Computed values

Q: What does HSE give for CaZnAsH(11-20) surface (space group R-3m, #166) (8.2 Å film)?
A: The ionization energy is 4.59 eV.

Q: What does HSE give for Rb2Cd2OSe2(010) surface (space group C2/m, #12) (10.6 Å film)?
A: The ionization energy is 5.14 eV.

Q: What does HSE give for Ag2CuPS4(100) surface (space group I-4, #82) (13.8 Å film)?
A: The ionization energy is 6.44 eV.

Q: What does HISS give for a (010) film of Fe2P2O7 (about 12 Å thick, with Co for the outermost Fe) (remark: doubtful: this k-mesh is coarse for a metal)?
A: The ionization energy is 6.57 eV.

Task: estimate the GGA-PBEsol result for KZnP(11-20) surface (space group P63/mmc, #194) (4.0 Å film).
Answer: ionization energy 3.17 eV

Task: estimate the GGA-PBEsol result for BZrN2Cl(100) surface (space group I-4m2, #119) (5.9 Å film).
Answer: ionization energy 6.03 eV

Task: estimate the N12 result for a sheet of NaH2I (space group P21/m) (3 layers).
Answer: ionization energy 5.64 eV

Task: estimate the r²SCAN+rVV10 result for Cl substituting for F (site 1 of 3) in a sheet of In3SeF7 (1 in 21) (remark: doubtful).
Answer: ionization energy 7.87 eV

Task: estimate the HISS result for the (11-20) surface of Ba2AuN (space group R3m) (4.0 Å film).
Answer: ionization energy 3.34 eV

Task: estimate the r²SCAN result for a thin film exposing the (101) face of LaOBr (lanthanum oxybromide) (about 14 Å thick, with Bi for the outermost La).
Answer: ionization energy 5.71 eV

Q: What does HISS give for a neutral vacant platinum site (Vac_Pt) in a sheet of MnPt3O8 (36-atom cell) (remark: not the ground state; doubtful: the run may have ended in a false, metastable or unconverged electronic or spin state)?
A: The ionization energy is 9.03 eV.

Task: estimate the HSE result for a neutral vacant copper site (Vac_Cu) in a sheet of Cu2SnCl6 (36-atom cell) (remark: doubtful).
Answer: ionization energy 6.52 eV

Q: What does HSE give for Cs2KIrH6(110) surface (space group Fm-3m, #225) (12.4 Å film)?
A: The ionization energy is 4.13 eV.

Q: What does r²SCAN give for ordered ZnS0.75Te0.25(11-20) surface (space group R3m, #160) (3.9 Å film)?
A: The ionization energy is 6.13 eV.

Task: estimate the HSE06+D3 result for a free-standing 2D crystal of InSb3S6 (space group Cmc21, #36) (2 layers).
Answer: ionization energy 6.31 eV

Q: What does HSE give for the (010) surface of Te (tellurium) (space group P212121, #19) (17.0 Å film)?
A: The ionization energy is 4.88 eV.
In experiments on Te (P3121), the ionisation energy is 4.9 eV (photoemission threshold).